Computed values

At the r2SCAN level, interstitial lithium atom at a 90° Shockley partial dislocation in silicon (Fd-3m) (Burgers vector 1/6⟨112⟩, line along ⟨110⟩, glide plane (111), core structure: glide set, with the double-period reconstruction, one defect per 15.4 Å of line) (remark: this method missed its lab check) shows a binding energy to the dislocation (positive if they attract, charge +1) of 0.33 eV.
According to r2SCAN, Be substituting for Si at the C-core basal-plane 90° Shockley partial in silicon carbide (P63mc) (4H polytype, Burgers vector 1/3⟨1-100⟩, line along ⟨11-20⟩, glide plane (0001), core structure: glide set, with the double-period reconstruction, one defect per 12.3 Å of line) (remark: this method missed its lab check in Si) has a binding energy to the dislocation (positive if they attract, Fermi level at mid-gap, charge -1 at the core and -2 in the bulk) of 0.51 eV, a binding energy to the dislocation (positive if they attract, charge 0) of 1.67 eV, a binding energy to the dislocation (positive if they attract, charge -1) of 1.01 eV and a binding energy to the dislocation (positive if they attract, charge -2) of 0.17 eV.